Ba2Bi2S5 in No. 12 by r2SCAN+rVV10 shifted to the HSE06 gap -> refractive index at 589 nm (at 49° from a) 3.10, refractive index at 589 nm (at 14° from c) 3.85, refractive index at 589 nm (along b) 4.05